At the DFT-PBEsol level, the titanium nickel germanide TiNiGe (space group P$\bar{6}$2m, No. 189) shows a bulk modulus of 175 GPa.
At the PBEsol+U level, the (100) surface plane of lithium uranium oxide Li$_{3}$UO$_{4}$ (space group I4/mmm, No. 139) (film 8.9 angstroms in thickness) shows a largest spin moment on one atom of 0.830 μB.
At the PBEsol+DMFT level, a sheet of TiMn2S6 (space group C2/m) (2 layers) shows a largest lasting moment of a d shell in the paramagnet of 3.139 μB and a largest instantaneous moment of a d shell of 3.377 μB.
According to DFT-PBEsol, HfTa$_{5}$Mo$_{4}$ intermetallic (space group P4/mmm, No. 123) has a formation energy of -0.1 eV per atom.
At the TM level, the ordered Mg$_{0.4}$Cd$_{0.2}$Zn$_{0.4}$Te (100) surface (space group I$\bar{4}$m2, No. 119) (film 4.4 angstroms in thickness) (remark: doubtful: it includes the strain energy of another functional's geometry) shows a surface energy of 0.3 J/m².
According to DFT (r2SCAN), the (001) surface plane of NiCu$_{6}$ intermetallic (space group C2/m, No. 12) (film 22.5 angstroms in thickness) has a calculated band gap of 0.0 eV.
At the DFT (r2SCAN) level, the neutral B interstitial in Mn (space group Cmcm, No. 63) (24-atom host supercell) shows a density of states within about 0.4 eV of the Fermi level of 1.140 states/eV per atom.
At the hybrid DFT (HSE06) level, a neutral vacant Al site in Ru$_{3}$NiAl$_{4}$ intermetallic (space group I4/mmm, No. 139) (32-atom host supercell) shows a density of states within about 0.4 eV of the Fermi level of 0.409 states/eV per atom.